C2H5(a) → CH3CH(a) + H(a) on the Si-terminated (112) face of the tetragonal polymorph of MoSi2
functional: rev-vdW-DF2
remark: the barrier may be too low, as DFT didn't follow the whole path
length of the breaking C-H bond in the transition state: 1.74 Å
modulus of the imaginary harmonic frequency of the transition structure on a rigid slab: 731 cm-1
q_Bader(ads) at the TS: -1.07 e
ZPE correction to the forward barrier: -0.16 eV